DFT results

ωB97M-V//ωB97X-D3(BJ) predicts that the gas-phase dissociation VO(NH2)3 → V(NH2)3 + O (remark: not checked against measurements; unsure, as CCSD(T) disagrees) has a bond dissociation energy D_0 of 5.90 eV.